First-principles data

tetragonal Cr8Mn (space group I4/mmm) by r²SCAN → shear modulus 108 GPa, Young's modulus 225 GPa
tetragonal Cu2Ge2LaN2Sr (space group P4mm) by r²SCAN → shear modulus 54 GPa, Young's modulus 138 GPa